1. gaseous BCl2(OSiH3), name: dichloro(siloxy)borane: ωB97M-V//ωB97X-D3(BJ) cation relaxation energy (E_relaxed − E_neutral geometry) -0.80 eV
2. gaseous GeHMe2, name: hydridodimethylgermanium: ωB97M-V//ωB97X-D3(BJ) cation relaxation energy (E_relaxed − E_neutral geometry) -0.94 eV, E(anion//anion) − E(anion//neutral) -0.65 eV
3. gaseous ZnCl(OMe), name: chloro(methoxo)zinc: ωB97M-V//ωB97X-D3(BJ) cation relaxation energy (E_relaxed − E_neutral geometry) -0.31 eV
4. gaseous BaH, name: barium monohydride: ωB97M-V//ωB97X-D3(BJ) cation relaxation energy (E_relaxed − E_neutral geometry) -0.03 eV, E(anion//anion) − E(anion//neutral) -0.03 eV